crystal, symmetry, system, functional, remark, workfunction [eV]
AgPd5, -, "thin film exposing the (010) face, thickness ≈ 12 Å, Au substituted for the outermost Pd", r2SCAN, -, 5.17
CrGa6La2, Fm-3m, "(110) surface plane, 6.3 Å thick layer", r2SCAN, not the ground state, 3.95
CaPd2Sn, -, "thin film exposing the (001) face, around 11 Å in thickness, indices relative to the ordered structure's axes, outermost Ca exchanged for Cd", r2SCAN, -, 4.32
Ba2Sr2Zn, I4/mmm, "(101) surface, 12.1 Å film", HSE06, -, 2.37
α-Bi2Rh, -, "(010) surface plane, 13.6 Å thick layer", HSE06, -, 4.28
CoCrV4, P4/mmm, "(110) surface plane, 4.1 Å thick layer", LDA, -, 4.82
AgAu2Zn, P4/mmm, "(110) surface plane, 8.3 Å thick layer", r2SCAN+SOC, -, 4.57
AlTa3, -, "thin film exposing the (010) face, thickness ≈ 10 Å, indices referred to the ordered cell", LDA, -, 4.98
CIn2Ti4, I4_1/amd, "(001) surface plane, 12.7 Å thick layer", LDA, -, 4.18
AgCu3, P4/nmm, "(100) surface plane, 8.2 Å thick layer", SG4, -, 4.31
NbSnY, P4/nmm, "(100) surface plane, 6.2 Å thick layer", r2SCAN, -, 3.70
Ca2CuPd2, -, "thin film exposing the (100) face, around 7 Å in thickness, indices relative to the ordered structure's axes, outermost Ca exchanged for Ba", r2SCAN, -, 2.32
SeTeZr, P6_3mc, "2D sheet, layer count 5", optB86b-vdW, -, 5.05
NaBH3, P-1, "(100) surface, 14.3 Å film", LDA, "doubtful: a missing or small moment may come from starting with too little spin, or none", 4.27
LaSeSn, P4/nmm, "(100) surface plane, 4.2 Å thick layer", r2SCAN, -, 4.82
Al2Cu4Zr3, C2/m, "(110) surface plane, 7.6 Å thick layer", MGGAC, -, 4.36
CuBiO3, -, "(100) film, about 10 Å thick (on the ordered crystal's own axes), with Sb for the outermost Bi", HSE06, -, 6.12
ZrTiSn, P-62m, "(10-10) surface, 19.3 Å film", MS1, -, 3.70
As2CrSc, R-3m, "(11-20) surface plane, 7.5 Å thick layer", r2SCAN, -, 4.63
AlW, Fd-3m, "(111) surface plane, 10.8 Å thick layer", LDA, -, 4.73
K2PdS2, Immm, "(100) surface, 5.4 Å film", optB88-vdW, -, 2.93
AgCa3Ga3Sn2, P-62m, "(10-10) surface plane, 12.5 Å thick layer", PBEsol, -, 3.21
BaCuGe3, -, "thin film exposing the (100) face, around 9 Å in thickness, indices relative to the ordered structure's axes, outermost Cu exchanged for Ag", r2SCAN, -, 3.56
As2LaMg2, P-3m1, "(10-11) surface plane, 10.0 Å thick layer", MS0, -, 4.41